Computed values

BaSr2TiMoO8 (R3m) / PET-MAD-S 1.6 (machine-learned potential) (remark: doubtful: the cell and its end members may not have kept one structure) / energy of mixing from Ba3TiMoO8 and Sr3TiMoO8 in the R3m structure 10.16 meV/atom